DFT results

- tetra-auricupride (AuCu), (110) slab, d_slab = 16.0 Å: GGA-PBEsol average nearest-neighbor distance 2.658 Å, distance between the top and bottom atomic planes of the slab 13.99 Å, shortest interatomic contact 2.631 Å
- LaTaO4 (lanthanum tantalate) (No. 119), (100) slab, d_slab = 10.0 Å: GGA-PBEsol average nearest-neighbor distance 2.003 Å, distance between the top and bottom atomic planes of the slab 9.133 Å, shortest interatomic contact 1.770 Å
- (110) TiNbSi4 surface (No. 22), d_slab = 4.1 Å: GGA-PBEsol average nearest-neighbor distance 2.485 Å, distance between the top and bottom atomic planes of the slab 2.272 Å, shortest interatomic contact 2.450 Å
- PtNiGeSi, (010) thin film, ≈12 Å thick, Pt → Pd substitution at the outermost Pt sites: GGA-PBE average nearest-neighbor distance 2.379 Å, out-of-plane distance between the outermost atoms 10.67 Å, substituent–host nearest-neighbor distance in the film 2.360 Å
- (101) KAlTe2 surface (No. 140), d_slab = 5.3 Å: GGA-PBEsol average nearest-neighbor distance 2.867 Å, distance between the top and bottom atomic planes of the slab 3.575 Å, shortest interatomic contact 2.626 Å
- Ga5PAs4 (R3m), (11-20) surface, 6.0 Å film: GGA-PBEsol average nearest-neighbor distance 2.412 Å, distance between the top and bottom atomic planes of the slab 4.507 Å, shortest interatomic contact 2.321 Å
- NaFeF3 (sodium iron trifluoride) (No. 63), (110) slab, d_slab = 6.0 Å: GGA-PBE average nearest-neighbor distance 2.033 Å, distance between the top and bottom atomic planes of the slab 5.159 Å, shortest interatomic contact 1.904 Å
- (110) LiRuIn2 surface (No. 225), d_slab = 6.8 Å: GGA-PBEsol average nearest-neighbor distance 2.745 Å, distance between the top and bottom atomic planes of the slab 4.780 Å, shortest interatomic contact 2.691 Å
- (10-10) ThRh2 surface (No. 194), d_slab = 4.0 Å: r²SCAN average nearest-neighbor distance 2.613 Å, distance between the top and bottom atomic planes of the slab 2.445 Å, shortest interatomic contact 2.438 Å
- GeSb2S2Te2 (No. 160), two-dimensional structure, 2 layers thick: rVV10 average nearest-neighbor distance 2.837 Å, out-of-plane distance between the outermost atoms 24.35 Å, mean interlayer d-spacing 13.45 Å
- (11-20) Na2LiSbO4 surface (No. 187), d_slab = 7.2 Å: GGA-PBEsol average nearest-neighbor distance 1.978 Å, distance between the top and bottom atomic planes of the slab 6.834 Å, shortest interatomic contact 1.810 Å
- (110) rutile-type silicon dioxide surface, d_slab = 9.0 Å: GGA-PBE average nearest-neighbor distance 1.746 Å, distance between the top and bottom atomic planes of the slab 8.321 Å, shortest interatomic contact 1.683 Å
- NaS2 (sodium tetrasulfide) (No. 122), (110) slab, d_slab = 10.3 Å: GGA-PBE average nearest-neighbor distance 2.326 Å, distance between the top and bottom atomic planes of the slab 10.20 Å, shortest interatomic contact 2.062 Å
- (11-20) Ga2AlP2Sb surface (No. 156), d_slab = 8.1 Å: GGA-PBE average nearest-neighbor distance 2.411 Å, distance between the top and bottom atomic planes of the slab 7.322 Å, shortest interatomic contact 2.335 Å
- (110) tetragonal silicon disulfide surface (No. 122), d_slab = 6.0 Å: GGA-PBE average nearest-neighbor distance 2.058 Å, distance between the top and bottom atomic planes of the slab 6.013 Å, shortest interatomic contact 1.953 Å
- (11-20) BeZnS2 surface (No. 160), d_slab = 7.2 Å: GGA-PBEsol average nearest-neighbor distance 2.106 Å, distance between the top and bottom atomic planes of the slab 6.016 Å, shortest interatomic contact 2.025 Å
- (100) CrMnB8 surface (No. 12), d_slab = 8.1 Å: GGA-PBE average nearest-neighbor distance 1.778 Å, distance between the top and bottom atomic planes of the slab 7.096 Å, shortest interatomic contact 1.629 Å
- ilmenite NiTiO3 (R-3), (0001) surface, 4.6 Å film: GGA-PBE average nearest-neighbor distance 1.828 Å, distance between the top and bottom atomic planes of the slab 3.339 Å, shortest interatomic contact 1.773 Å
- Ti4Al2CN (P-3m1), (10-10) surface, 7.8 Å film: GGA-PBEsol average nearest-neighbor distance 2.210 Å, distance between the top and bottom atomic planes of the slab 6.892 Å, shortest interatomic contact 2.012 Å
- HfZrO4 (HZO) (No. 59), (010) slab, d_slab = 3.6 Å: GGA-PBEsol average nearest-neighbor distance 1.979 Å, distance between the top and bottom atomic planes of the slab 1.901 Å, shortest interatomic contact 1.969 Å
- VCrBr5Cl, two-dimensional structure: GGA-PBEsol average nearest-neighbor distance 2.426 Å, out-of-plane distance between the outermost atoms 2.940 Å, unit-cell parameter a 6.229 Å, cell length b 6.267 Å, mean Cl–neighbor distance (2 nearest neighbors) 2.341 Å, mean Br–neighbor distance (2 nearest neighbors) 2.493 Å
- Pd3In, (100) thin film, thickness ≈ 8 Å, indexed as {110} in the underlying tetragonal cell, Ta substituted for the outermost In: GGA-PBEsol average nearest-neighbor distance 2.652 Å, out-of-plane distance between the outermost atoms 6.211 Å, substituent–host nearest-neighbor distance in the film 2.556 Å
- RbTlSnF6 (P3m1), (11-20) surface, 9.3 Å film: GGA-PBE average nearest-neighbor distance 2.182 Å, distance between the top and bottom atomic planes of the slab 8.960 Å, shortest interatomic contact 1.956 Å
- (11-20) AgGaSeTe surface (No. 156), d_slab = 7.7 Å: GGA-PBEsol (remark: doubtful: the cells may differ in a second way, such as a distortion that only some of them made, so their differences needn't come from the stated change) average nearest-neighbor distance 2.494 Å, distance between the top and bottom atomic planes of the slab 7.886 Å, shortest interatomic contact 2.453 Å